r2SCAN+rVV10 shifted to the HSE06 gap run on Sr2SnSe2S2 in P21/m, No. 11 finished: n (E ∥ b, λ = 589 nm) = 2.44, refractive index at 589 nm for light polarized almost perpendicular to the bc plane = 2.45, n at 589 nm along the indicatrix axis 3° from the crystallographic c axis = 2.59
r2SCAN shifted to the HSE06 gap run on ZnMoO4·H2O in C2/c, No. 15 finished: c-axis refractive index at 589 nm = 1.87, n (E ∥ b, λ = 589 nm) = 1.88, refractive index n at 589 nm for polarisation normal to (100) = 1.97
r2SCAN+rVV10 shifted to the HSE06 gap run on K2AcNpSe4 in P2/m, No. 10 finished: refractive index along c* at a wavelength of 589 nm = 2.20, index of refraction for a-polarized light (589 nm) = 2.49, n (E ∥ b, λ = 589 nm) = 2.96
r2SCAN shifted to the HSE06 gap run on BiPdO3 in P21/m, No. 11 finished: n (E ∥ b, λ = 589 nm) = 3.94, refractive index at 589 nm in a direction 4° from the a axis = 4.00, refractive index at 589 nm approximately along c* = 4.19